Computed values

According to HSE06 ΔSCF on r2SCAN+rVV10 geometries, a surface As atom (bonded to 3 Ga, and to Cl of the adsorbate; 0.4 Å below the adsorbate-free surface's top heavy atom) beside reacted Cl2 (split into Cl (on As) and Cl (on Ga)) on bare GaAs(110) (coverage 0.74 per nm²) (remark: its lab check passed, but had no case like this; its calibration, in a metal, may not carry over; other products may be lower) has an As 3d5/2 binding energy (referenced to the vacuum level of the adsorbate-free surface, calibrated to one measured line) of 46.97 eV. According to r2SCAN ΔSCF on r2SCAN+rVV10 geometries, an As atom (bonded to 3 H, and to Cu of the surface) of intact adsorbed AsH3 on clean Cu(100) (surface concentration Γ = 0.99 nm⁻²) (remark: its lab check passed, but had no case like this; its calibration, in a metal, may not carry over) has an As 3d5/2 core-level binding energy relative to EF (calibrated against one experimental peak) of 42.83 eV.